{"formula": "RbAuC2", "sg": "P4/mmm", "xc": "mBEEF", "remark": "doubtful: it includes the strain energy of another functional's geometry", "formation energy [eV/atom]": 0.01}
{"formula": "monoclinic zinc nitride (ZnN6)", "sg": "C2, #5", "case": "carbon substituting for nitrogen (site 6 of 8), 8.33% C doping", "xc": "LDA", "calculated largest spacing between adjacent energy levels near the Fermi level [eV]": 3.128, "calculated energy gap between occupied and unoccupied states [eV]": 0.522}
{"formula": "TiNb4", "sg": "C2/m", "xc": "PBEsol", "D(E) averaged from about 0.2 eV below to about 0.2 eV above E_F [states/eV per atom]": 1.496}
{"formula": "orthorhombic Au3In2Bi intermetallic", "sg": "Cmcm, #63", "case": "(010) facet, t_film = 11.5 Å", "xc": "HSE06", "remark": "doubtful: it includes the strain energy of another functional's geometry", "surface formation energy [J m⁻²]": 0.64}
{"formula": "platinum telluride (PtTe5)", "case": "slab model of the (100) surface, thickness of about 10 Å, with substitution of the outermost Te by S", "xc": "PBEsol", "workfunction [eV]": 5.63}
{"formula": "monoclinic rubidium titanium selenide (RbTiSe2)", "sg": "C2/c, #15", "case": "(001) facet, t_film = 8.3 Å", "xc": "PBEsol", "largest local spin magnetic moment μ_spin [μB]": 0.749}
{"formula": "rhombohedral TlAsTe2(11-20) surface", "sg": "R3m, #160", "case": "t_film = 10.4 Å", "xc": "optB88-vdW", "conduction band minimum below the vacuum level [eV]": 3.75}
{"formula": "monoclinic Ca4IrCu intermetallic", "sg": "C2/c, #15", "case": "(001) facet, t_film = 10.6 Å", "xc": "HSE06", "workfunction [eV]": 2.73}
{"formula": "monoclinic bismuth indium sulfide (Bi3InS6)", "sg": "Cm, #8", "case": "antimony substituting for bismuth (site 3 of 3), 1 of 9 replaced", "xc": "r²SCAN+rVV10", "lattice parameter along the a axis [angstrom]": 6.843, "b-axis lattice constant [angstrom]": 3.951, "length of lattice vector c [angstrom]": 18.68, "doped-site bond distance d_avg, averaged over the 6 nearest neighbours [angstrom]": 2.804, "relative variation of the volume per atom [%]": -0.441}
{"formula": "monoclinic ordered GaSe0.25S0.75", "sg": "C2/m, #12", "case": "ultrathin sheet, 1-layer-thick film", "xc": "HSE06+D3", "⟨d_NN⟩ [angstrom]": 2.346, "z_max − z_min of the atomic positions [angstrom]": 4.902, "lattice parameter along the a axis [angstrom]": 3.636, "b-axis lattice constant [angstrom]": 12.58}
{"formula": "rhombohedral titanium gallium carbide (Ti2GaC)", "sg": "R3m, #160", "xc": "mTASK", "D(E) averaged from about 0.4 eV below to about 0.4 eV above E_F [states/eV per atom]": 0.319}
{"formula": "hexagonal ordered Hf0.5Zr0.5Sb0.5As0.5", "sg": "P63mc, #186", "case": "neutral antimony-on-arsenic antisite, 32 atoms/cell", "xc": "HSE06", "D(E) averaged from about 0.4 eV below to about 0.4 eV above E_F [states/eV per atom]": 0.245}
{"formula": "cubic TiAuZn2 intermetallic", "sg": "Fm-3m, #225", "case": "(110) facet, t_film = 4.4 Å", "xc": "r2SCAN", "surface formation energy [J m⁻²]": 1.16}
{"formula": "trigonal titanium sesquisulfide", "sg": "P-31c, #163", "xc": "AM05", "D(E) averaged from about 0.4 eV below to about 0.4 eV above E_F [states/eV per atom]": 0.665}
{"formula": "BaSrS2O8", "sg": "P-3m1", "case": "N substituting for O (1-fold site), 1 in 24", "xc": "r2SCAN", "substitutional energy [eV]": 5.39}
{"formula": "tetragonal ordered Cd0.4Hg0.4Zn0.2S", "sg": "I-4m2, #119", "case": "arsenic substituting for sulfur (next to 2 Hg and 2 Zn), 4% As doping", "xc": "r2SCAN", "calculated largest spacing between adjacent energy levels near the Fermi level [eV]": 0.724, "calculated energy gap between occupied and unoccupied states [eV]": 0.000}